{"formula": "TlI₃ (thallium triiodide)", "sg": "No. 12", "case": "gap: HSE06, wavelength: 589, thickness: 500", "xc": "an independent-particle absorption spectrum (r2SCAN+rVV10, shifted to HSE06's gap)", "calculated offset of the absorption edge above Eg [eV]": 0.27, "polarization anisotropy of the absorption onset [eV]": 0.22, "theoretical maximum solar cell efficiency for a film 500 nm thick [%]": 23.3, "birefringence at a wavelength of 589 nm": 3.922}
{"formula": "AuLi₃S₂", "sg": "No. 72", "case": "gap: HSE06, wavelength: 589, thickness: 500", "xc": "an independent-particle absorption spectrum (r2SCAN+rVV10, shifted to HSE06's gap)", "calculated offset of the absorption edge above Eg [eV]": 0.59, "polarization anisotropy of the absorption onset [eV]": 0.49, "optical absorption coefficient α at 589 nm [per μm]": 0.00, "theoretical maximum solar cell efficiency for a film 500 nm thick [%]": 2.6, "optical constant n at 589 nm": 2.45, "birefringence at a wavelength of 589 nm": 0.058}
{"formula": "SnAlO₃", "sg": "No. 162", "xc": "an independent-particle absorption spectrum (r2SCAN+rVV10, shifted to G0W0's gap)", "calculated offset of the absorption edge above Eg [eV]": 0.02}
{"formula": "Be(OH)₂ (beryllium hydroxide)", "sg": "No. 19", "case": "gap: G0W0, wavelength: 157, thickness: 500", "xc": "an independent-particle absorption spectrum (r2SCAN+rVV10, shifted to G0W0's gap)", "calculated offset of the absorption edge above Eg [eV]": 0.38, "optical constant n at 157 nm": 1.59, "birefringence at a wavelength of 157 nm": 0.032, "measured": "refractive index = 1.544 (behoite (β), mean or single listed index)"}
{"formula": "TiOBr₂ (titanyl bromide)", "sg": "No. 44", "case": "gap: HSE06, wavelength: 589, thickness: 500", "xc": "an independent-particle absorption spectrum (r2SCAN, shifted to HSE06's gap)", "calculated offset of the absorption edge above Eg [eV]": 0.27, "optical constant n at 589 nm": 2.30, "birefringence at a wavelength of 589 nm": 0.221}
{"formula": "CsTlN₂O₆", "sg": "No. 160", "case": "gap: HSE06, wavelength: 589, thickness: 500", "xc": "an independent-particle absorption spectrum (r2SCAN, shifted to HSE06's gap)", "calculated offset of the absorption edge above Eg [eV]": 0.55, "polarization anisotropy of the absorption onset [eV]": 0.36, "optical absorption coefficient α at 589 nm [per μm]": 0.00, "theoretical maximum solar cell efficiency for a film 500 nm thick [%]": 0.0, "Abbe value": 35.2}
{"formula": "Ge₂P₂Se₆", "sg": "No. 7", "case": "gap: HSE06, wavelength: 589, thickness: 500", "xc": "an independent-particle absorption spectrum (r2SCAN+rVV10, shifted to HSE06's gap)", "calculated offset of the absorption edge above Eg [eV]": 0.18, "optical constant n at 589 nm": 3.31, "birefringence at a wavelength of 589 nm": 0.240}
{"formula": "Cs2VOF5", "sg": "I4mm", "case": "gap: HSE06, wavelength: 228, thickness: 500", "xc": "an independent-particle absorption spectrum (r2SCAN, shifted to HSE06's gap)", "calculated offset of the absorption edge above Eg [eV]": 0.93, "polarization anisotropy of the absorption onset [eV]": 0.03, "optical absorption coefficient α at 228 nm [per μm]": 0.25, "theoretical maximum solar cell efficiency for a film 500 nm thick [%]": 0.0, "Abbe value": 38.4}
{"formula": "NaAsTe₂", "sg": "No. 166", "xc": "an independent-particle absorption spectrum (r2SCAN+rVV10, shifted to G0W0's gap)", "calculated offset of the absorption edge above Eg [eV]": 0.29}
{"formula": "MoTaLiO₆", "sg": "No. 14", "case": "gap: G0W0, wavelength: 285, thickness: 500", "xc": "an independent-particle absorption spectrum (r2SCAN, shifted to G0W0's gap)", "calculated offset of the absorption edge above Eg [eV]": 0.10, "optical constant n at 285 nm": 3.15, "birefringence at a wavelength of 285 nm": 0.157}
{"formula": "Ge2TeSe", "sg": "R-3m", "case": "gap: G0W0, wavelength: 1064, thickness: 500", "xc": "an independent-particle absorption spectrum (r2SCAN, shifted to G0W0's gap)", "calculated offset of the absorption edge above Eg [eV]": 0.44, "optical absorption coefficient α at 1064 nm [per μm]": 10.78, "optical constant n at 1064 nm": 4.96, "birefringence at a wavelength of 1064 nm": 1.527}
{"formula": "RbAuCl3", "sg": "C2/m", "xc": "an independent-particle absorption spectrum (r2SCAN+rVV10, shifted to HSE06's gap)", "calculated offset of the absorption edge above Eg [eV]": 0.09}